Compound  Space group  System  Functional  Remark  Result
Na2Be2O3  P21/c  Hg(Na), 1 out of 8  r²SCAN+rVV10  -  net spin moment of the cell 0.999 μB; largest spin moment on one atom 0.163 μB
ordered W0.75Mo0.25S2  P-6m2  Ta(W) (site 1 of 2), 16.7% Ta substitution  PBE+D3(BJ)  doubtful  net spin moment of the cell 0.167 μB; largest spin moment on one atom 0.097 μB
In2Ga2SSe3  P3m1  Cd(Ga) (site 2 of 2), 1 out of 8  r²SCAN+rVV10  doubtful: the moment doesn't fit the electron count, so bands are partly filled on this k-mesh  net spin moment of the cell 0.778 μB; largest spin moment on one atom 0.050 μB
MoF3  R-3c  Mn(Mo), 1 out of 8  DFT-PBEsol  -  net spin moment of the cell 3 μB
ordered Si1.5Ge1.5N4  Pm  C(N) (site 5 of 8), 6.25% C substitution  PBE+D3  -  net spin moment of the cell 1 μB; largest spin moment on one atom 0.849 μB
Sn2TiO4  P42/mbc  Bi(Ti), 1 out of 4  DFT-PBEsol  doubtful  net spin moment of the cell 0.345 μB; largest spin moment on one atom 0.039 μB
Cd4HgS5  Cm  N substituting for S (site 3 of 5), 1 in 15  DFT-PBE  doubtful  net spin moment of the cell 0.318 μB; largest spin moment on one atom 0.052 μB
willemite-II Si3N4  I-43d  neutral N interstitial, 28-atom cell  DFT-PBEsol  -  net spin moment of the cell 1 μB; largest spin moment on one atom 0.216 μB
Hg2Zn3S2Te3  Cm  Al substituting for Zn (site 1 of 3), 1 in 9  DFT-PBEsol  doubtful  net spin moment of the cell 0.420 μB; largest spin moment on one atom 0.023 μB
PbZnS2  R-3m  In substituting for Pb, under -4.5% of biaxial strain in the (0001) plane (on the ordered crystal's own axes), 1 in 8  rev-vdW-DF2  doubtful: the moment doesn't fit the electron count, so bands are partly filled on this k-mesh  net spin moment of the cell 0.610 μB; largest spin moment on one atom 0.032 μB
HfZrS2Se2  P3m1  As(S) (next to 3 Hf), +1% biaxial strain in the (0001) plane, 1/8 doping  PBE+D3(BJ)  doubtful  net spin moment of the cell 0.193 μB; largest spin moment on one atom 0.027 μB
Al3As2P  P3m1  Fe(Al) (next to 3 As and 1 P), 1 out of 12  DFT-PBE  doubtful: the moment doesn't fit the electron count, so bands are partly filled on this k-mesh  net spin moment of the cell 4.549 μB; largest spin moment on one atom 3.279 μB
Mg2PtO4  Imma  neutral Mg vacancy (4-fold site), 28-atom cell  vdW-DF  doubtful: the moment doesn't fit the electron count, so bands are partly filled on this k-mesh  net spin moment of the cell 1.177 μB; largest spin moment on one atom 0.361 μB
CdCl2  -  Sb(Cd) in a sheet, 14.3% Sb substitution  DFT (r2SCAN)  -  net spin moment of the cell 1 μB; largest spin moment on one atom 0.378 μB
In4AlP5  Cm  neutral P vacancy (site 2 of 5), 30-atom cell  DFT (LDA)  doubtful  net spin moment of the cell 0.000 μB; largest spin moment on one atom 0.000 μB
ordered AlP0.25As0.75  Pmm2  Pb(Al) (next to 4 As), 1 out of 16  DFT-PBEsol  doubtful: the moment doesn't fit the electron count, so bands are partly filled on this k-mesh  net spin moment of the cell 0.781 μB; largest spin moment on one atom 0.080 μB
HfTi2VO8  P2/m  neutral Li(i), calculated in a cell of 24 atoms  DFT-PBEsol  -  net spin moment of the cell 3 μB; largest spin moment on one atom 1.351 μB
GaBP2  R3m  neutral V(Ga), calculated in a cell of 28 atoms  DFT (r2SCAN)  doubtful: the moment doesn't fit the electron count, so bands are partly filled on this k-mesh  net spin moment of the cell 0.786 μB; largest spin moment on one atom 0.078 μB
TlAlF4  I4/mcm  O(F) (1-fold site), 1 out of 16  DFT-PBEsol  doubtful  net spin moment of the cell 1 μB
W2MoCrN4  P-3m1  neutral V(W), calculated in a cell of 32 atoms  DFT-PBEsol  doubtful: the cells may be in different spin or electronic states, so their differences needn't come from the stated change  net spin moment of the cell 0.248 μB
Ge4SnSiN8  P1  neutral N vacancy (site 2 of 8), 28-atom cell  r²SCAN+D3(BJ)  doubtful  net spin moment of the cell 1 μB
WSSe  P-6m2  neutral W-on-Se antisite, 24-atom cell  rev-vdW-DF2  doubtful: the moment doesn't fit the electron count, so bands are partly filled on this k-mesh  net spin moment of the cell 1.604 μB; largest spin moment on one atom 0.890 μB
LuSi2NbO8  I-4m2  B(Si) (site 2 of 2), 1 out of 6  DFT (r2SCAN)  -  net spin moment of the cell 1 μB; largest spin moment on one atom 0.188 μB
HfTi3O8  P2  F substituting for O (site 3 of 4), 12.5% F  DFT (r2SCAN)  -  net spin moment of the cell 1 μB; largest spin moment on one atom 0.497 μB